Simulation summary

orthorhombic ZnIn2SnN4 [Pmn21]; r2SCAN+rVV10; density: 6.77 g/cm³; decomposition energy (negative if stable): 6 meV per atom; cohesive energy Ec: 3.83 eV/atom
tetragonal Zr4NbAgIn2 [I4/mcm]; r2SCAN; density: 7.69 g/cm³; cohesive energy Ec: 4.81 eV/atom; density of states at the Fermi energy: 0.701 per eV per atom
nitratine (NaNO3) [R-3c]; r2SCAN+rVV10; density: 2.38 g/cm³; decomposition energy (negative if stable): -255 meV per atom; cohesive energy Ec: 3.95 eV/atom; vs experiment: density = 2.257 g/cm³ (G0_1 type), cohesive energy = 1795.4 kJ/mol (enthalpy of atomisation at 298.15 K)
monoclinic BaSc6Zr3C6 [C2/m]; r2SCAN; density: 3.49 g/cm³; decomposition energy (negative if stable): 90 meV per atom; cohesive energy Ec: 6.17 eV/atom; density of states at the Fermi energy: 0.36 per eV per atom
orthorhombic Ta2NiRhB2 [Pmn21]; r2SCAN; density: 13.06 g/cm³; decomposition energy (negative if stable): 72 meV per atom; cohesive energy Ec: 7.04 eV/atom; density of states at the Fermi energy: 0.45 per eV per atom
Na2CuAs [Cmcm]; r2SCAN+rVV10; density: 3.76 g/cm³; decomposition energy (negative if stable): -28 meV per atom; cohesive energy Ec: 2.81 eV/atom
Ni3B [Pnma]; revTPSS; density: 8.57 g/cm³; density of states at the Fermi energy: 0.68 per eV per atom; vs experiment: density = 8.17 g/cm³ (298 K)
monoclinic Ga15TcON15 [Cm]; HSEsol; density: 6.26 g/cm³; decomposition energy (negative if stable): 126 meV per atom
Pt3Al [I4/mcm]; r2SCAN; density: 17.23 g/cm³; decomposition energy (negative if stable): -32 meV per atom; cohesive energy Ec: 5.89 eV/atom; density of states at the Fermi energy: 0.48 per eV per atom; vs experiment: Pt3Al (phase not stated): density = 17.453 g/cm³ (X-ray)
Ba2Pt2AgZn [P-4m2]; r2SCAN; density: 9.10 g/cm³; cohesive energy Ec: 3.85 eV/atom; density of states at the Fermi energy: 0.383 per eV per atom
rhombohedral Ga15Al16Ge2As31 [R3m]; r2SCANh; density: 4.49 g/cm³; decomposition energy (negative if stable): 34 meV per atom
cubic CaCl2 [Pa-3]; r2SCAN; density: 2.38 g/cm³; decomposition energy (negative if stable): 20 meV per atom; cohesive energy Ec: 4.26 eV/atom; vs experiment: CaCl2 (Pnnm): density = 2.15 g/cm³ (given as specific gravity), cohesive energy = 4.17 eV per atom (heats of formation)
orthorhombic Ho3Pd2Ge3 [Cmcm]; r2SCAN; density: 9.60 g/cm³; decomposition energy (negative if stable): 7 meV per atom; density of states at the Fermi energy: 0.27 per eV per atom
trigonal BaCaTe2 [P-3m1]; r2SCAN+rVV10; density: 4.81 g/cm³; decomposition energy (negative if stable): 31 meV per atom; cohesive energy Ec: 4.35 eV/atom
tetragonal RaNiC2 [I-4m2], non-spin-polarized; r2SCAN+rVV10; density: 5.86 g/cm³; cohesive energy Ec: 5.51 eV/atom
rhombohedral Ge5O(AsO4)6 [R-3]; r2SCAN+rVV10; density: 4.03 g/cm³; decomposition energy (negative if stable): 29 meV per atom; cohesive energy Ec: 4.56 eV/atom
cubic LiTiPd2 [Fm-3m]; r2SCAN; density: 7.73 g/cm³; decomposition energy (negative if stable): 24 meV per atom; cohesive energy Ec: 4.13 eV/atom; density of states at the Fermi energy: 0.77 per eV per atom
orthorhombic CaN4 [Cmmm]; r2SCAN; density: 1.82 g/cm³; decomposition energy (negative if stable): 62 meV per atom; cohesive energy Ec: 4.58 eV/atom; density of states at the Fermi energy: 0.41 per eV per atom
tetragonal MnNiAl2 [I4/mmm]; r2SCAN; density: 5.46 g/cm³; decomposition energy (negative if stable): 82 meV per atom; cohesive energy Ec: 4.18 eV/atom; density of states at the Fermi energy: 0.56 per eV per atom
PtTlPb [P4/nmm]; r2SCAN+rVV10; density: 13.66 g/cm³; decomposition energy (negative if stable): 23 meV per atom; cohesive energy Ec: 4.03 eV/atom; density of states at the Fermi energy: 0.38 per eV per atom
orthorhombic PaSiSe [Pnma]; r2SCAN; density: 8.37 g/cm³; decomposition energy (negative if stable): 121 meV per atom; cohesive energy Ec: 5.51 eV/atom
monoclinic BaTmCuS3 [P21/m]; r2SCAN; density: 5.44 g/cm³; decomposition energy (negative if stable): 36 meV per atom
tetragonal Ge9Se16F4 [I-4]; r2SCAN+rVV10; density: 4.24 g/cm³; decomposition energy (negative if stable): 28 meV per atom; cohesive energy Ec: 3.54 eV/atom
BaLa3Cu2N4 [Amm2]; r2SCAN; density: 6.70 g/cm³; decomposition energy (negative if stable): 71 meV per atom; cohesive energy Ec: 5.07 eV/atom; density of states at the Fermi energy: 0.22 per eV per atom
orthorhombic ZrSn3O8 [Cmmm]; r2SCAN; density: 6.47 g/cm³; decomposition energy (negative if stable): 36 meV per atom; cohesive energy Ec: 5.48 eV/atom
hexagonal CoRu7 [P-6m2]; r2SCAN; density: 12.07 g/cm³; decomposition energy (negative if stable): 77 meV per atom; cohesive energy Ec: 6.02 eV/atom; density of states at the Fermi energy: 0.98 per eV per atom
tetragonal Mn3FeCo4 [P4/mmm]; r2SCAN; density: 8.25 g/cm³; decomposition energy (negative if stable): 48 meV per atom; cohesive energy Ec: 4.31 eV/atom; density of states at the Fermi energy: 0.64 per eV per atom
tetragonal Ni17CuSn4Se4 [P4mm]; r2SCAN; density: 8.70 g/cm³; decomposition energy (negative if stable): 28 meV per atom; cohesive energy Ec: 4.27 eV/atom; density of states at the Fermi energy: 0.44 per eV per atom
orthorhombic CuMnAsO4 [Cmcm]; r2SCAN+U; density: 5.22 g/cm³
cubic Hf4Ru7As6 [Im-3m]; r2SCAN; density: 11.68 g/cm³; decomposition energy (negative if stable): -27 meV per atom; cohesive energy Ec: 5.81 eV/atom; density of states at the Fermi energy: 0.47 per eV per atom
monoclinic NaSn2O3(OH)3 [Cm]; r2SCAN+rVV10; density: 4.70 g/cm³; decomposition energy (negative if stable): 43 meV per atom; cohesive energy Ec: 4.26 eV/atom
Mg4HfTi3N8 [C2/m]; r2SCAN+rVV10; density: 5.47 g/cm³; decomposition energy (negative if stable): 20 meV per atom; cohesive energy Ec: 5.83 eV/atom